Simulation summary

the gas-phase reaction HfCl3Br → HfCl2Br + Cl by a collision-limit estimate on r²SCAN-D4//PBE0-D3(BJ) (remark: not checked against measurements) → log10 of the upper limit to the high-pressure-limit rate constant (s⁻¹) at 200 °C -38.5, log10 of the upper limit to the high-pressure-limit rate constant (s⁻¹) at 300 °C -28.8, log10 of the upper limit to the high-pressure-limit rate constant (s⁻¹) at 400 °C -22.0